Simulation summary

r²SCAN gives Au$_{4}$In$_{3}$Pb$_{3}$ (P3m1) a total magnetic moment per atom of 0.0 μB per atom.